| Formula | Space group | Case | Theory | Remark | Result |
|---|---|---|---|---|---|
| amorphous gallium-zinc oxide (1:2 Ga:Zn) | - | Zn atom (bonded to 4 O; 2.59 Å from the defect) at interstitial H (charge -1; as H on metal; nearest metals Zn at 1.7 Å, Zn at 1.7 Å, Zn at 2.6 Å, Ga at 2.7 Å and Zn at 2.7 Å) | r2SCAN | such values missed their lab check; a learned potential made the glass; usually not the lowest form at this charge; the sign means little, as η is near 1 | nuclear quadrupole coupling constant C_Q of ⁶⁷Zn -23.0 MHz; η (EFG) 0.99 |
| beta-Si3N4 | P63/m | C on N's site next to interstitial H, on the N site with 3 Si neighbours at a mean 1.74 Å, net spin 1 μB at charge -1 and 0 μB at charge -2, in a metastable form at charge -2 | HSE06 | one charge is never the lowest (negative U); the pair isn't bound at some charges; such energies were too low in their lab check | vertical optical ionization energy, electron to the conduction band, initial charge state -2 2.34 eV; vertical emission energy for radiative capture of a hole by the defect in charge state -2 3.43 eV |
| single interstitial Ag atom in a-GeSe2 | - | EF at midgap | HSE06 on r²SCAN geometries | not checked against measurements; a learned potential made the glass; no lower charge was tried; the guest binds to a flaw of the glass in some cells | energetically favored charge state -1 e |
| first transition state for Si-N bond cleavage in the silicon nitride cluster model SiF3-N(SiH3)2 by HF in water | - | 4 further explicit waters, etchant at 1 mol/L, associative path; at this point: Si-F forms and H transfer | ωB97M-V/SMD//B3LYP-D4 | - | bond order (Wiberg) of the Si–N linkage to the departing fragment 0.82; IAO net charge q(Si) of the central atom 2.04 e; q_IAO(leaving N) -1.35 e; bond order (Wiberg) of the nascent Si–F bond 0.10 |
| gaseous SiMe3Et | - | name: ethyltrimethylsilane | G0W0@ωB97X-D3(BJ)//ωB97X-D3(BJ) | - | ionization energy of occupied level 1, counted from the highest, degenerate levels grouped 10.3 eV; ionization energy of occupied level 2, counted from the highest, degenerate levels grouped 10.8 eV; ionization energy of occupied level 3, counted from the highest, degenerate levels grouped 12.5 eV; ionization energy of occupied level 4, counted from the highest, degenerate levels grouped 12.9 eV; ionization energy of occupied level 5, counted from the highest, degenerate levels grouped 13.6 eV; ionization energy of occupied level 6, counted from the highest, degenerate levels grouped 14.0 eV |
| a free-standing (101) film of 6 cation layers cut from tetragonal (P42/nmc) Hf0.5Zr0.5O2 | - | indexed on a 3.6 × 3.6 × 5.2 Å cell, Hf and Zr in alternate planes, bare, doped with 2 Dy for Hf and 1 O vacancy per 45 Å² cell, dopants in the outermost cation layer | LDA on r²SCAN+rVV10 geometries | not checked against measurements; the doped film is only metastable | energy of solution per Dy ion, bixbyite Dy2O3 taken up, monoclinic HfO2 given off -0.813 eV per Dy; vacuum-level offset of the doped film minus that of the undoped film (dopant-side face relative to the opposite face) -0.14 eV |
| underdense amorphous InGaZnO4 of density 5.53 g/cm³ | - | O atom (bonded to 1 In, 1 Ga and 2 Zn; 3.28 Å from the defect) at an O vacancy with one H 2.7 Å away (charge -1; as H on metal; the missing O was bonded to 2 In and 1 Zn; the metals nearest to the vacant site are Zn at 1.7 Å, In at 1.7 Å, In at 2.3 Å, Zn at 3.2 Å and In at 3.3 Å) | LAK on r²SCAN geometries | such values missed their lab check; a learned potential made the glass; metals trap two of the electrons, and in HSE06 such forms are almost never as stable as charge +1 | C_Q(¹⁷O) 2.09 MHz |
| vacant O site near the boundary between non-crystalline La2O3 and non-crystalline SiO2 | - | within a-SiO2, 4.6 Å beyond interface 2, first shell of 2 Si | r2SCAN | one site in one model; one charge is only metastable; the same calculation in HSE06 missed its lab check | (0/-1) charge transition level above the a-La2O3 VBM 3.84 eV |